First-principles data

| Crystal | Case | Functional | Remark | Result |
|---|---|---|---|---|
| monoclinic hafnium dioxide | substitutional magnesium on the hafnium site complexed with substitutional titanium on the hafnium site, defect charge of 0 | r2SCAN | - | Bader charge of one O atom 3.0 Å from the defect center (lower value of the 2 types at that distance) -1.38 e; net Bader charge of one oxygen atom located 3.0 Å from the center of the defect, for the higher-valued of 2 kinds of site there -1.32 e; Bader partial charge q on one oxygen atom lying 3.1 Å from the defect center -0.77 e; Bader partial charge q on one oxygen atom lying 3.2 Å from the defect center -1.32 e; Bader partial charge q on one oxygen atom lying 3.7 Å from the defect center -1.29 e; Bader partial charge q on one oxygen atom lying 3.9 Å from the defect center -1.37 e |
| hydroxylated m-ZrO2(001) at a bridging OH coverage of 7.5 nm⁻² | surface O atom (bonded to H and 2 Zr, and to Hf of the adsorbate; 0.2 Å above the adsorbate-free surface's top heavy atom) beside the adsorbed product of the step O-Hf(C5H5)(NMe2)2* + H2O → O-Hf(C5H5)(NMe2)(OH)* + HNMe2 (earlier: HfCp(NMe2)3 binds at O-H and loses NMe2 as HNMe2), at a coverage of 0.93/nm² | r2SCAN on r2SCAN+rVV10 geometries | the product may have lower forms | ground-state q_Bader(O) -1.36 e; atoms-in-molecules (AIM) charge on O with the core vacancy present and its charge counted -0.85 e |